Computed values

eta-carbide CNb₄Ni₂
functional: r2SCAN
mass density: 8.40 g/cm3
energy above the convex hull of competing phases: -20 meV per atom
atomization energy per atom: 6.49 eV atom⁻¹
density of states at the Fermi energy: 1.04 per eV per atom

theta-Al2O3 (space group C2/m)
functional: r2SCAN+U
mass density: 3.62 g/cm3
measured: density = 3600 kg/m³ (θ, approximate value)

MnP-type SV, no spin
functional: r2SCAN
mass density: 5.10 g/cm3
atomization energy per atom: 4.85 eV atom⁻¹
density of states at the Fermi energy: 0.896 per eV per atom
measured: SV (phase not stated): density = 4.89 g/cm³ (specific gravity)

In₃N₅Ti₂ (space group Cmc2₁, #36)
functional: r2SCAN
mass density: 5.56 g/cm3
energy above the convex hull of competing phases: 236 meV per atom
atomization energy per atom: 4.66 eV atom⁻¹